Calculated properties

With DFT (r2SCAN), we obtain for BaPdTeO6 (space group P312) a volume per atom of 15.3 Å³ per atom.

Calculations on V5SiC2 (space group I4/mcm) with DFT (PBEsol) yield a mass density of 6.11 g cm⁻³, an E_hull (compound itself excluded from the hull) of -2 meV atom⁻¹ and a DOS at EF of 0.42 per eV per atom.

Calculations on NiAs-type PtSb (21-30) with DFT (r2SCAN) yield a surface energy of 0.72 J/m².

With DFT (r2SCAN), we obtain for CoMn2Ti2S8 (space group C2/m) a degree of elongation of the equilibrium particle shape of 1.15, a flatness of the Wulff construction of 1.42, an area fraction of the dominant facet family in the Wulff shape of 40 %, a Wulff-shape surface energy Σγ_hkl A_hkl/ΣA_hkl of 0.40 J/m², an E_f of a 5 nm nanoparticle of -1.022 eV atom⁻¹ and a degree of sphericity of the equilibrium crystal habit of 0.87.